With PBE+D3(BJ), we obtain for Cd₃HgS₂Se₂ (Pmm2) (+1.5% isotropic strain within the (100) plane) (remark: doubtful: the gap is so narrow that the bands may be inverted) a hole effective mass mh* harmonically averaged over directions of 0.110 m₀.

With AM05, we obtain for IrCoNiSi6 (I4mm) (+3% biaxial strain in the (001) plane, other dimensions held) a mean density of states in a window of roughly ±0.2 eV centred on EF of 0.290 states/eV per atom.

With PET-MAD-S 1.6 (machine-learned potential), we obtain for fluorite-type NiSi₂ (under 3 GPa pressure) (remark: without LO-TO splitting) a highest Γ-point phonon frequency of 340 1/cm.

With GGA-PBEsol, we obtain for InAlN₂ (P3m1) (ε = +1.5% along [0001], all other strain components zero) an average distance from each atom to its closest neighbor of 1.965 Å, a shortest In–X distance (X in the first shell) of 2.106 Å and a maximum distance from In to its first-shell neighbors of 2.197 Å.